compound; case; theory; remark; result
a-GeSe; reaction Ge-Ge + H2S → Ge-SH + H-Ge of one molecule with one Ge-Ge bond, at one 2.59 Å bond picked for a low transition state, with the attacked Ge bonded to 3 Se and 1 Ge, and the leaving Ge to 2 Se and 2 Ge at angles of 95°, 100° and 168° to the bond; transition-state theory on r2SCAN+rVV10; "not checked against measurements; a learned potential made the glass; other bonds change too; a higher saddle may lie on the way; no tunnelling or back reaction"; log10 of the attempt frequency in s⁻¹ at 900 °C, including the zero-point energy factor 12.7
amorphous Ga2O3; reaction Ga-O + H2S → Ga-SH + H-O of one molecule with one Ga-O bond, at one 1.85 Å bond picked as typical, with the attacked Ga bonded to 5 O, and the leaving O to 2 Ga at an angle of 126° to the bond; transition-state theory on r2SCAN+rVV10; "not checked against measurements; a learned potential made the glass; other bonds change too; rough, as the saddle's unstable mode wasn't resolved; the attacked bond doesn't fully break; no tunnelling or back reaction"; "log10 of the attempt frequency in s⁻¹ at 25 °C, including the zero-point energy factor 13.3; log10 of the attempt frequency in s⁻¹ at 400 °C, including the zero-point energy factor 13.0; log10 of the attempt frequency in s⁻¹ at 900 °C, including the zero-point energy factor 12.9"